orthorhombic Be4CdSSe4 (Imm2, no. 44) by PBEsol+U (remark: doubtful) -> electron band mass 0.40 m₀
tetragonal C3Ta2V (I4/mmm, no. 139), biaxially strained by +1.5% in the (001) plane, cell otherwise fixed by r2SCAN meta-GGA -> N(E) within ~0.2 eV of EF 0.409 states/eV per atom, energy relative to the unstrained structure 12.21 meV/atom, mean in-plane stress σ∥ (positive = tensile) 11.83 GPa
trigonal S3SeW2 (P3m1, no. 156) by optB88-vdW (remark: doubtful) -> N(E) within ~0.2 eV of EF 0.346 states/eV per atom
zinc-blende aluminum phosphide, +2% biaxial strain parallel to (001) by HSE06@PBE -> calculated band-gap energy 2.07 eV [observed: unstrained AlP (F-43m): band gap = 2.45 eV (300 K)]
TiWAgCu (P4mm) by GGA-PBEsol -> cell volume per atom 15.0 Å³ per atom
CsLuHf2O6 (Pmm2) by revTPSS (remark: doubtful: it includes the strain energy of another functional's geometry) -> heat of formation -3.17 eV/atom
VMoZn6 (P4/mmm) by PET-MAD-S 1.6 (machine-learned potential) -> single-crystal elastic constant C44 100.3 GPa, Poisson's ratio (Voigt–Reuss–Hill average) 0.258, longitudinal sound velocity vl (polycrystalline) 5.380 km s⁻¹, transverse acoustic velocity vT in polycrystalline form 3.071 km s⁻¹, Debye temperature from elastic constants 424.6 K
orthorhombic O6Si2Ti (C222, no. 21), keeping the SnSi2O6 lattice by HSE06 hybrid DFT -> calculated band-gap energy 5.75 eV
monoclinic S3Sb4Te3 (C2/m, no. 12) by HSEsol (remark: doubtful: the step to a band edge, which was taken from another method's bands, may not hold here) -> calculated band-gap energy 0.00 eV
cubic AlIr2Mg (Fm-3m, no. 225) by PET-OMat-S (machine-learned potential) (remark: without LO-TO splitting) -> highest Γ-point phonon frequency 353 cm⁻¹
S6Sn2V, freestanding sheet, strained -1% along both in-plane axes by GGA-PBEsol (remark: doubtful) -> mean NN distance 2.429 Å, distance between the outermost atomic planes 3.069 Å, distance from sulfur to the closest atom in its first coordination shell 2.327 Å, maximum distance from S to its first-shell neighbors 2.597 Å
monoclinic AlAs2Ga3P2 (Cm, no. 8) by GGA-PBEsol -> heat of formation -0.38 eV/atom